Calculated properties

NaLiTaNbO₆ [#146] (superlattice, 2/2 stacking) was studied in PBEsol (remark: doubtful: the result may have an error that comes from the set-up or the analysis), where its mean electron mass equals 1.00 electron masses.
Cd3STeSe [Pmm2] (1 + 1 superlattice) was studied in RPBE, where its mean electron mass equals 0.09 electron masses.
ScYInGaN4 [R3m] (1 + 1 superlattice) was studied in PBEsol, where its mean electron mass equals 0.35 electron masses.
Mo2W2SeTe7 [Pm] (1 + 1 superlattice) was studied in rev-vdW-DF2 (remark: doubtful), where its mean electron mass equals 0.54 electron masses.
Li₂NbBiO₆ [#148] (superlattice, 1/1 stacking) was studied in PBEsol, where its mean electron mass equals 0.74 electron masses.
Within PBE, Ga₂PAs [#31] is found to have a mean electron mass of 0.05 electron masses.
InAlAsP [Pmm2] was studied in PBE, where its mean electron mass equals 0.11 electron masses.
Zn₂GeSe₂S₂ [#42] (superlattice, 1/1 stacking) was studied in LDA (remark: doubtful), where its mean electron mass equals 0.21 electron masses.
Y₂TaNbO₈ [#1] (superlattice, 2/2 stacking) was studied in PBE (remark: doubtful), where its mean electron mass equals 2.03 electron masses.
CdMg3Se2S2 [Pm] (2 + 2 superlattice) was studied in WC, where its mean electron mass equals 0.19 electron masses.
Within rSCAN, Mo₂W₂S₄Se₃Te [#6] (superlattice, 2/2 stacking) is found to have a mean electron mass of 0.63 electron masses.
Within r2SCAN+rVV10, InGaPAs [#25] (superlattice, 3/3 stacking) is found to have a mean electron mass of 0.06 electron masses.
wurtzite AlP [#186] was studied in LDA, where its mean electron mass equals 0.32 electron masses.
Within PBEsol, PbHfO₃ [#99] is found to have a mean electron mass of 0.31 electron masses.
Sn₂Ge₂SSe₃ [#6] (superlattice, 2/2 stacking) was studied in TASK (remark: doubtful), where its mean electron mass equals 0.35 electron masses.
Within PBEsol+U, Sr2ZrTiO6 [P4/mmm] (2 + 2 superlattice) is found to have a mean electron mass of 0.71 electron masses.